{"compound": "Si: the Si(001) surface with 2 P and 2 H added, structure ed307d", "method": "PBEsol", "energy from the start [eV]": 0.91}